DFT results

| Compound | Space group | Functional | Theoretical band gap [eV] |
|---|---|---|---|
| LiHfIrSi | F-43m | HSE | 2.48 |